Calculated properties

formula  system  theory  remark  initial-state O 1s binding energy relative to the average for oxygen in the defect-free film [eV]
underdense amorphous InGaZnO4 of density 5.53 g/cm³  O atom (neighbours Ga at 1.86 Å (which has 4 O), Zn at 1.86 Å (4 O), Ga at 1.90 Å (4 O)), sample 6, generated by quenching, no defect introduced  DFT (r2SCAN)  not checked against measurements; a learned potential made the glass  -0.27